Ba2CaSeO6 (space group Fm-3m), (110) surface, 11.5 Å film by HISS+SOC (remark: doubtful: it includes the strain energy of another functional's geometry) -> E_surf 1.33 J/m^2
SrCaSb (space group I4/mmm), (100) surface, 12.1 Å film by GGA-PBEsol -> E_surf 0.72 J/m^2
(110) Nb₂Zr₃N₅ surface (space group C2/m), 12.0 Å thick by r²SCAN -> E_surf 2.33 J/m^2
SrPt2Si (space group P6222), (11-20) surface, 7.2 Å film by GGA-PBEsol -> E_surf 1.50 J/m^2
(112̄0) SnIn₂SrO₆ surface (space group R3̄), 5.5 Å thick by HISS+SOC (remark: doubtful: it includes the strain energy of another functional's geometry) -> E_surf 1.04 J/m^2
Ga2Al3Sb5 (space group I-4m2), (100) surface, 4.3 Å film by HSE -> E_surf 0.48 J/m^2
(100) AgPdSrSi₂ surface (space group I4̄m2), 6.5 Å thick by r2SCAN+rVV10 (remark: doubtful: it includes the strain energy of another functional's geometry) -> E_surf 1.25 J/m^2
(100) Pt₅Rh₂Mo₂ surface (space group C2/m), 8.2 Å thick by r2SCAN+SOC (remark: doubtful: it includes the strain energy of another functional's geometry) -> E_surf 2.29 J/m^2
(110) MnHf₄ surface (space group I4/m), 10.9 Å thick by PET-OMat-S (machine-learned potential) -> E_surf 1.32 J/m^2
CaCu2In (space group Pmma), (001) surface, 7.2 Å film by PET-OMat-S (machine-learned potential) -> E_surf 0.58 J/m^2
Ba2AuSb (space group Fm-3m), (110) surface, 11.5 Å film by HSE -> E_surf 0.46 J/m^2
(110) AlPtFeHf surface (space group F4̄3m), 4.4 Å thick by MACE-MPA-0 (machine-learned potential) -> E_surf 1.69 J/m^2
YHOSe (space group P21/m), (010) surface, 5.9 Å film by GGA-PBEsol -> E_surf 0.74 J/m^2
BaPt2GeBi (space group P21/m), (010) surface, 4.7 Å film by HSE (remark: doubtful: it includes the strain energy of another functional's geometry) -> E_surf 0.58 J/m^2
(112̄0) Al₄CuNi₂ surface (space group R3̄m), 6.1 Å thick by r²SCAN -> E_surf 1.60 J/m^2
(101̄0) Sn₂Cu₃Ni₆Sb surface (space group P3̄m1), 3.6 Å thick by r²SCAN -> E_surf 1.58 J/m^2